Calculated properties

Rb2VF2Br4(1 0 0) (I4/mmm, #139), 11.2 Å thick film
functional: GGA-PBEsol
E_surf: 0.12 J/m^2

Ni3Si4(0 0 1) (C2/m, #12), 9.0 Å thick film
functional: MS-PBEl
remark: doubtful: it includes the strain energy of another functional's geometry
E_surf: 1.72 J/m^2

SrLaO4(0 1 0) (Cm, #8), 6.1 Å thick film
functional: HISS
remark: doubtful: it includes the strain energy of another functional's geometry
E_surf: 0.73 J/m^2

Mo2CrRuN4(11-20) (P3m1, #156), 5.6 Å thick film
functional: SevenNet-0 (machine-learned potential)
E_surf: 0.76 J/m^2